First-principles data

W2Mo2Si7Ge (space group #107) was studied in hybrid DFT (HSE06), where its atomic volume equals 13.5 A^3/atom.
Within WC, Ta4Pt (space group Fmmm) is found to have a DOS within ~0.4 eV of EF of 1.005 states/eV per atom.
Within Stillinger-Weber (force field), Cd4HgSTe4 (space group #160) is found to have a bulk elastic modulus of 46 GPa.
Within DFT-PBEsol, Rh2CdHg3 (space group #65) (+3% [010] uniaxial strain, lateral dimensions fixed) is found to have a computed energy band gap of 0.00 eV.
Cs2KCuF6 (space group Fm-3m) was studied in HSEsol, where its magnetic moment equals 0.20 μB/atom.
RbTe (space group Pbam) was studied in DFT-PBEsol, where its atomic volume equals 37.9 A^3/atom.
Pt6Ag2B (space group Fm-3m) was studied in DFT-PBEsol (remark: doubtful), where its DOS within ~0.2 eV of EF equals 0.845 states/eV per atom.
GaAl3N3P (space group Cm) (-1.5% biaxial strain in the (010) plane) was studied in DFT-PBEsol, where its DOS within ~0.2 eV of EF equals 0.022 states/eV per atom, its total energy per atom referenced to zero strain equals 4.689 meV atom⁻¹ and its ⟨σ∥⟩ (tension positive) equals -4.044 GPa.
IrCd2 (space group #225) was studied in DFT (r2SCAN), where its DOS within ~0.2 eV of EF equals 0.417 states/eV per atom, its mean Fermi speed equals 6.266 10⁵ m/s, its Hill-averaged shear modulus GH equals 25.00 GPa, its Young's modulus E in the Hill approximation equals 69.47 GPa, its c11 equals 137.6 GPa and its c12 equals 87.83 GPa.
Within rev-vdW-DF2, Na2TaBiO6 (space group #146) is found to have an atomic volume of 12.7 A^3/atom.
TaNbGe (space group Fmmm) (+2% uniaxial strain along [001]) was studied in hybrid DFT (HSE06) (remark: without LO-TO splitting), where its highest phonon wavenumber at q = 0 (without LO–TO splitting) equals 307 cm⁻¹.
Cu2InScO4 (space group #12) (at the lattice parameters of Cu2InAlO4) was studied in hybrid DFT (HSE06), where its computed minimum direct energy gap equals 3.146 eV.
Within DFT (r2SCAN), CsRbTe (space group #129) (under biaxial strain of +3% in the (001) plane, other dimensions fixed) is found to have a static dielectric constant of 6.3.
B5N3PAs (space group Imm2) (at 6 GPa) was studied in DFT (r2SCAN), where its lowest zone-centre optic mode frequency (negative when imaginary) equals 181.3 cm⁻¹, its average lattice thermal conductivity at 300 K equals 96.50 W m⁻¹ K⁻¹ and its average lattice thermal conductivity of the isotopically pure crystal at 300 K equals 102.0 W m⁻¹ K⁻¹.
Within DFT-PBEsol, InB4Sb5 (space group #44) is found to have a transverse elastic wave velocity in the polycrystal of 2.818 km/s and a Debye characteristic temperature from elastic data of 341.7 K.
TaMo2N (space group C2/m) was studied in DFT (r2SCAN), where its atomic volume equals 13.5 A^3/atom.